DFT results

formula & symmetry & theory & cell volume per atom [Å3/atom] \\
\hline
ordered YHf1.5Zr0.5Rh3 & I4mm & PET-OMat-S (machine-learned potential) & 19 \\